{"compound": "SiGe2N4", "space_group": "Fd-3m", "method": "GGA-PBEsol", "remark": "doubtful", "mixing energy relative to Ge3N4 and Si3N4 in the Fd-3m structure [meV atom⁻¹]": 82.85}
{"compound": "ordered Si2.5Ge0.5N4", "space_group": "R-3m", "method": "PBE+D3", "remark": "doubtful: it includes the strain energy of another functional's geometry", "mixing energy relative to Ge3N4 and Si3N4 in the Fd-3m structure [meV atom⁻¹]": 42.58}
{"compound": "Si2GeN4", "space_group": "Imma", "method": "GGA-PBEsol", "remark": "doubtful: it includes the strain energy of another functional's geometry", "mixing energy relative to Ge3N4 and Si3N4 in the Fd-3m structure [meV atom⁻¹]": 66.00}